According to transition-state theory on optB88-vdW//r2SCAN+rVV10 (no better than guessing on published processes), the initial uptake of methylsilane with no inhibitor on Si(100)-(2×1), with one Cl on each dimer atom versus amorphous SiO2 with 4.1 OH per nm² (precursor at 10 Pa) (remark: r2SCAN+rVV10 missed its lab check on sticking probabilities; first steps on ideal surfaces, not a film's selectivity; one patch of a glass that a learned potential made; the limits are for a further step that takes 1 s or no time; the slab has a lower form; this approach missed its lab check on selectivity; uptake on Cl-terminated Si may be too high) has a lower bound of the common logarithm of the Cl-terminated Si to SiO$_{2}$ uptake-rate ratio at T = 400 °C of -11.8, a lower bound of the common logarithm of the Cl-terminated Si to SiO$_{2}$ uptake-rate ratio at T = 500 °C of -11.9, a lower bound of the common logarithm of the Cl-terminated Si to SiO$_{2}$ uptake-rate ratio at T = 600 °C of -12.1, an upper limit at 400 °C of log10(uptake rate on Cl-terminated Si / uptake rate on SiO$_{2}$) of -2.5, an upper limit at 500 °C of log10(uptake rate on Cl-terminated Si / uptake rate on SiO$_{2}$) of -2.1 and an upper limit at 600 °C of log10(uptake rate on Cl-terminated Si / uptake rate on SiO$_{2}$) of -1.8.